Simulation summary

Calculations on BaAgScTe3 [P21/m] with r²SCAN+rVV10 yield an electrons per atom (filled shells, Ag 4d) of 9.9, a band centre from the valence band top (filled shells, Ag 4d) of -4.45 eV, an electrons per atom (filled shells, Ba 5p) of 6.0, a band centre from the valence band top (filled shells, Ba 5p) of -13.64 eV, an electrons per atom (filled shells, Sc 3d) of 1.7 and a band centre from the valence band top (filled shells, Sc 3d) of -2.42 eV.

With r²SCAN, we obtain for Ra2AcNbO6 (radium actinium niobium oxide) [C2/m] an electrons per atom (filled shells, Ac 6d) of 1.3, a band centre from the valence band top (filled shells, Ac 6d) of -2.39 eV, an electrons per atom (filled shells, Ac 5f) of 0.6, a band centre from the valence band top (filled shells, Ac 5f) of -1.92 eV, an electrons per atom (filled shells, Nb 4d) of 2.6 and a band centre from the valence band top (filled shells, Nb 4d) of -3.00 eV.

With r²SCAN, we obtain for intermetallic Ba3LaAg4 [Pm] an electrons per atom (filled shells, Ag 4d) of 9.9 and a band centre from the Fermi level (filled shells, Ag 4d) of -5.00 eV.

Calculations on NbSi (niobium silicide) [P212121] with r²SCAN yield an electrons per atom (filled shells, Nb 4d) of 4.4, a band centre from the Fermi level (filled shells, Nb 4d) of -2.41 eV, an electrons per atom (filled shells, Si 3p) of 2.7 and a band centre from the Fermi level (filled shells, Si 3p) of -3.73 eV.

Calculations on Gd3WO6Cl3 [P63/m] with r²SCAN yield an electrons per atom (filled shells, O 2p) of 4.8, a band centre from the valence band top (filled shells, O 2p) of -2.44 eV, an electrons per atom (filled shells, Cl 3p) of 5.4 and a band centre from the valence band top (filled shells, Cl 3p) of -1.79 eV.

Calculations on K3Mn2S4 (potassium manganese sulfide) [C2/c] with r²SCAN+rVV10 yield an electrons per atom (filled shells, K 3p) of 6.0, a band centre from the Fermi level (filled shells, K 3p) of -13.59 eV, an electrons per atom (filled shells, Mn 3d) of 5.3, a band centre from the Fermi level (filled shells, Mn 3d) of -2.72 eV, an electrons per atom (filled shells, S 3p) of 5.1 and a band centre from the Fermi level (filled shells, S 3p) of -2.40 eV.

With r²SCAN, we obtain for intermetallic LaNi2Al2 [P4/nmm] an electrons per atom (filled shells, Al 3p) of 2.2 and a band centre from the Fermi level (filled shells, Al 3p) of -2.76 eV.

With r²SCAN, we obtain for CsCl-type YCd an electrons per atom (filled shells, Y 4d) of 2.4, a band centre from the Fermi level (filled shells, Y 4d) of -1.60 eV, an electrons per atom (filled shells, Cd 4d) of 9.9 and a band centre from the Fermi level (filled shells, Cd 4d) of -8.92 eV.

With r²SCAN+rVV10, we obtain for ordered Cs1.5K0.5AuAs [Pm] an electrons per atom (filled shells, Cs 5p) of 6.0, a band centre from the valence band top (filled shells, Cs 5p) of -9.82 eV, an electrons per atom (filled shells, K 3p) of 6.0, a band centre from the valence band top (filled shells, K 3p) of -15.34 eV, an electrons per atom (filled shells, Au 5d) of 9.7 and a band centre from the valence band top (filled shells, Au 5d) of -3.90 eV.

Calculations on ordered RbSr0.5Ca0.5Br3 [P21/c] with r²SCAN+rVV10 yield an electrons per atom (filled shells, Rb 4p) of 6.0, a band centre from the valence band top (filled shells, Rb 4p) of -8.72 eV, an electrons per atom (filled shells, Br 4p) of 5.8 and a band centre from the valence band top (filled shells, Br 4p) of -0.75 eV.

Calculations on Rb2KCdF5 (rubidium potassium cadmium fluoride) [Immm] with r²SCAN yield an electrons per atom (filled shells, Rb 4p) of 6.0, a band centre from the valence band top (filled shells, Rb 4p) of -8.11 eV, an electrons per atom (filled shells, K 3p) of 6.0, a band centre from the valence band top (filled shells, K 3p) of -11.46 eV, an electrons per atom (filled shells, Cd 4d) of 9.9 and a band centre from the valence band top (filled shells, Cd 4d) of -4.97 eV.

Calculations on intermetallic CaMnIn5 [P4/mmm] with r²SCAN yield an electrons per atom (filled shells, Mn 3d) of 5.6, a band centre from the Fermi level (filled shells, Mn 3d) of -3.24 eV, an electrons per atom (filled shells, In 5s) of 1.3, a band centre from the Fermi level (filled shells, In 5s) of -5.39 eV, an electrons per atom (filled shells, In 5p) of 2.2 and a band centre from the Fermi level (filled shells, In 5p) of -2.97 eV.